Calculations on orthorhombic ZrTa₂HfSi₄ in Pmm2 with DFT-PBE yield a density of states within about 0.4 eV of the Fermi energy of 0.493 states/eV per atom.

With SevenNet-0 (machine-learned potential), we obtain for a neutral cadmium vacancy defect (v_Cd) in defect chalcopyrite Ga₂CdTe₄ (35-atom cell, from the pure elements) a formation energy of 1.46 eV.